{"formula": "ZnZrHf", "sg": "P6_3/mmc", "xc": "r2SCAN+rVV10", "cell volume per atom [Å^3/atom]": 19}
{"formula": "WMoS6", "sg": "P4/n", "xc": "HSE06", "remark": "without LO-TO splitting", "ω_max(Γ) [1/cm]": 588}
{"formula": "Fe5S4", "sg": "I4/m", "xc": "LDA", "D(E) averaged from about 0.2 eV below to about 0.2 eV above EF [states/eV per atom]": 0.956, "spin polarization near EF [%]": -39.60, "largest local magnetic moment (spin contribution) [μB]": 2.909}
{"formula": "ZnHgBe2Te4", "sg": "Pmm2", "xc": "PBEsol", "E_f [eV atom⁻¹]": -0.3}
{"formula": "AlAg3B8", "sg": "P6/mmm", "xc": "PBEsol", "remark": "without LO-TO splitting", "ω_max(Γ) [1/cm]": 810}
{"formula": "CuCoMn2Y2Ge4", "sg": "C222", "xc": "HSE06", "E_f [eV atom⁻¹]": -0.6}
{"formula": "ZrHfSe2Te2", "sg": "C2/m", "case": "-2.4% biaxial strain in the (100) plane", "xc": "optB86b-vdW", "D(E) averaged from about 0.2 eV below to about 0.2 eV above EF [states/eV per atom]": 0.196}
{"formula": "ThNa2P2", "sg": "P-3m1", "case": "+3% uniaxial strain along [0001]", "xc": "PBEsol", "lowest zone-center optical phonon frequency (negative if imaginary) [1/cm]": 121.3, "mean clamped-ion dielectric constant": 9.762, "zero-frequency electronic refractive index (directional average)": 3.124}
{"formula": "NaLiBF5", "sg": "C2/c", "xc": "r2SCAN+D3(BJ)", "remark": "doubtful: it includes the strain energy of another functional's geometry", "E_f [eV atom⁻¹]": -3.1}
{"formula": "AuPdRhZr", "sg": "Pmmm", "xc": "PET-MAD-S 1.6 (machine-learned potential)", "cell volume per atom [Å^3/atom]": 16}
{"formula": "ZnCdSi2SbP3", "sg": "P1", "xc": "LDA", "cell volume per atom [Å^3/atom]": 21}
{"formula": "Ag4Au", "sg": "I4/m", "case": "at 10 GPa", "xc": "LDA", "cell volume per atom [Å^3/atom]": 15}
{"formula": "Ni2Co3", "sg": "C2/m", "xc": "PBEsol", "bulk modulus K [GPa]": 239}
{"formula": "AlGaScN3", "sg": "Imm2", "xc": "PBEsol", "polycrystalline shear wave velocity [km/s]": 5.143, "Debye temperature from elastic wave velocities [K]": 796.8}
{"formula": "SnNa2GeCl6", "sg": "R3", "case": "-0.5% uniaxial strain along [1-100]", "xc": "LDA", "cell volume per atom [Å^3/atom]": 25}
{"formula": "AlCuSr2", "sg": "R3m", "xc": "r2SCAN+rVV10", "calculated VBM–CBM gap [eV]": 0.0}